First-principles data

HISS run on Cl on O's site in amorphous InGaZnO4, at an O site originally bonded to Ga at 1.86 Å, Zn at 1.97 Å, In at 2.21 Å (remark: a learned potential made the glass; not checked against measurements; one site in one model) finished: reaction energy of filling the O vacancy (negative if favourable) (from ½Cl2, charge 0 when empty and +1 when filled, Fermi level at the conduction band minimum) = -1.62 eV, reaction energy of filling the O vacancy (negative if favourable) (from ½Cl2, charge +2 when empty and +1 when filled, Fermi level at the conduction band minimum) = -2.37 eV
DD-PBE0 run on one N atom replacing one O atom in amorphous In-Zn oxide (In:Zn atomic ratio 1:1), O site, originally CN = 3 with r(O–Zn) = 1.87, 1.95 Å and r(O–In) = 2.03 Å (remark: a learned potential made the glass; not checked against measurements, and a related check on crystals missed; one site in one model) finished: reaction energy of filling the O vacancy (negative if favourable) (from ½N2, charge 0 when empty and -1 when filled, Fermi level at the conduction band minimum) = 1.33 eV, reaction energy of filling the O vacancy (negative if favourable) (from ½N2, charge +2 when empty and -1 when filled, Fermi level at the conduction band minimum) = 0.55 eV
r²SCAN run on one N atom replacing one O atom in amorphous In-Ga oxide (In:Ga atomic ratio 3:1), in place of an O atom that was bonded to two Ga (1.89, 1.98 Å) and two In (2.15, 2.45 Å) (remark: a learned potential made the glass; not checked against measurements, and a related check on crystals missed; one site in one model) finished: reaction energy of filling the O vacancy (negative if favourable) (from ½N2, charge 0 when empty and -1 when filled, Fermi level at the conduction band minimum) = 0.13 eV, reaction energy of filling the O vacancy (negative if favourable) (from ½N2, charge +2 when empty and -1 when filled, Fermi level at the conduction band minimum) = 2.01 eV
HSE run on one N atom replacing one O atom in amorphous Ga-Zn oxide (Ga:Zn atomic ratio 1:5), 4-fold O site, pre-defect Zn–O distances 1.90/1.95/1.99/2.06 Å (remark: a learned potential made the glass; not checked against measurements, and a related check on crystals missed; one site in one model) finished: reaction energy of filling the O vacancy (negative if favourable) (from ½N2, charge 0 when empty and -1 when filled, Fermi level at the conduction band minimum) = -0.12 eV, reaction energy of filling the O vacancy (negative if favourable) (from ½N2, charge +2 when empty and -1 when filled, Fermi level at the conduction band minimum) = -0.74 eV
r²SCAN run on N on O's site in amorphous In-Zn oxide (In:Zn = 5:1), at an O site originally bonded to Zn at 1.87 Å, Zn at 1.91 Å, In at 2.03 Å (remark: a learned potential made the glass; not checked against measurements, and a related check on crystals missed; one site in one model; in a larger cell the conduction band may take its electrons) finished: reaction energy of filling the O vacancy (negative if favourable) (from ½N2, charge 0 when empty and -1 when filled, Fermi level at the conduction band minimum) = 1.78 eV, reaction energy of filling the O vacancy (negative if favourable) (from ½N2, charge +2 when empty and -1 when filled, Fermi level at the conduction band minimum) = 2.43 eV
DD-PBE0 run on one N atom replacing one O atom in a-In2O3, mean value over the sites (remark: a learned potential made the glass; not checked against measurements, and a related check on crystals missed; the sites that gave a value needn't be typical) finished: reaction energy of filling the O vacancy (negative if favourable) (from ½N2, charge 0 when empty and -1 when filled, Fermi level at the conduction band minimum) = 0.86 eV, reaction energy of filling the O vacancy (negative if favourable) (from ½N2, charge +2 when empty and -1 when filled, Fermi level at the conduction band minimum) = 1.39 eV
HSE06 (relaxed in HSE06) run on substitutional F at the O site in a-InGaZnO with In:Ga:Zn = 1:4:1, mean value over the sites (remark: a learned potential made the glass; not checked against measurements) finished: reaction energy of filling the O vacancy (negative if favourable) (from ½F2, charge 0 when empty and +1 when filled, Fermi level at the conduction band minimum) = -4.15 eV, reaction energy of filling the O vacancy (negative if favourable) (from ½F2, charge +2 when empty and +1 when filled, Fermi level at the conduction band minimum) = -4.84 eV
HSE06 (relaxed in HSE06) run on one N atom replacing one O atom in a-Ga2O3, at an O site with original Ga–O bond lengths of 1.83, 1.91 and 1.92 Å (remark: a learned potential made the glass; not checked against measurements, and a related check on crystals missed; one site in one model) finished: reaction energy of filling the O vacancy (negative if favourable) (from ½N2, charge 0 when empty and -1 when filled, Fermi level at the conduction band minimum) = -1.12 eV, reaction energy of filling the O vacancy (negative if favourable) (from ½N2, charge +2 when empty and -1 when filled, Fermi level at the conduction band minimum) = -2.53 eV
HSE run on F on O's site in amorphous In-Ga-Zn oxide (In:Ga:Zn = 1:1:4), at an O site originally bonded to Ga at 1.84 Å, Ga at 1.88 Å, Zn at 2.02 Å, Zn at 2.25 Å (remark: a learned potential made the glass; not checked against measurements; one site in one model; includes a lasting rearrangement of the glass) finished: reaction energy of filling the O vacancy (negative if favourable) (from ½F2, charge 0 when empty and +1 when filled, Fermi level at the conduction band minimum) = -4.40 eV, reaction energy of filling the O vacancy (negative if favourable) (from ½F2, charge +2 when empty and +1 when filled, Fermi level at the conduction band minimum) = -4.67 eV
HSE run on substitutional F at the O site in a-InGaZnO with In:Ga:Zn = 1:1:2, mean value over the sites (remark: a learned potential made the glass; not checked against measurements) finished: reaction energy of filling the O vacancy (negative if favourable) (from ½F2, charge 0 when empty and +1 when filled, Fermi level at the conduction band minimum) = -4.03 eV, reaction energy of filling the O vacancy (negative if favourable) (from ½F2, charge +2 when empty and +1 when filled, Fermi level at the conduction band minimum) = -4.52 eV
HISS run on N on O's site in amorphous In-Zn oxide (In:Zn = 1:2), at an O site originally bonded to Zn at 1.88 Å, In at 2.03 Å, In at 2.05 Å (remark: a learned potential made the glass; not checked against measurements, and a related check on crystals missed; one site in one model) finished: reaction energy of filling the O vacancy (negative if favourable) (from ½N2, charge 0 when empty and -1 when filled, Fermi level at the conduction band minimum) = 0.55 eV, reaction energy of filling the O vacancy (negative if favourable) (from ½N2, charge +2 when empty and -1 when filled, Fermi level at the conduction band minimum) = -1.11 eV
HISS run on substitutional N at the O site in a-InGaZnO with In:Ga:Zn = 4:1:1, O site, original bond lengths 1.82 Å (Ga), 2.11 Å (In), 2.17 Å (In) (remark: a learned potential made the glass; not checked against measurements, and a related check on crystals missed; one site in one model) finished: reaction energy of filling the O vacancy (negative if favourable) (from ½N2, charge 0 when empty and -1 when filled, Fermi level at the conduction band minimum) = 0.52 eV, reaction energy of filling the O vacancy (negative if favourable) (from ½N2, charge +2 when empty and -1 when filled, Fermi level at the conduction band minimum) = 0.57 eV
HISS run on one F atom replacing one O atom in amorphous In-Ga oxide (In:Ga atomic ratio 1:1), at an O site with original In–O bond lengths of 2.05, 2.06 and 2.09 Å (remark: a learned potential made the glass; not checked against measurements; one site in one model) finished: reaction energy of filling the O vacancy (negative if favourable) (from ½F2, charge 0 when empty and +1 when filled, Fermi level at the conduction band minimum) = -3.89 eV, reaction energy of filling the O vacancy (negative if favourable) (from ½F2, charge +2 when empty and +1 when filled, Fermi level at the conduction band minimum) = -6.02 eV
r²SCAN run on substitutional F at the O site in a-InGaZnO with In:Ga:Zn = 1:3:2, first coordination shell of the O site before defect formation: Ga 1.85 Å, In 2.06 Å, In 2.12 Å, Zn 2.47 Å (remark: a learned potential made the glass; not checked against measurements; one site in one model) finished: reaction energy of filling the O vacancy (negative if favourable) (from ½F2, charge 0 when empty and +1 when filled, Fermi level at the conduction band minimum) = -4.06 eV, reaction energy of filling the O vacancy (negative if favourable) (from ½F2, charge +2 when empty and +1 when filled, Fermi level at the conduction band minimum) = -4.58 eV
HSE run on one F atom replacing one O atom in amorphous In-Ga oxide (In:Ga atomic ratio 1:5), mean value over the sites (remark: a learned potential made the glass; not checked against measurements) finished: reaction energy of filling the O vacancy (negative if favourable) (from ½F2, charge 0 when empty and +1 when filled, Fermi level at the conduction band minimum) = -4.06 eV, reaction energy of filling the O vacancy (negative if favourable) (from ½F2, charge +2 when empty and +1 when filled, Fermi level at the conduction band minimum) = -4.99 eV
DD-PBE0 run on substitutional N at the O site in a-InGaZnO with In:Ga:Zn = 2:3:1, O site, originally CN = 3 with r(O–Ga) = 1.84, 1.85 Å and r(O–In) = 2.16 Å (remark: a learned potential made the glass; not checked against measurements, and a related check on crystals missed; one site in one model) finished: reaction energy of filling the O vacancy (negative if favourable) (from ½N2, charge 0 when empty and -1 when filled, Fermi level at the conduction band minimum) = -0.91 eV, reaction energy of filling the O vacancy (negative if favourable) (from ½N2, charge +2 when empty and -1 when filled, Fermi level at the conduction band minimum) = -2.17 eV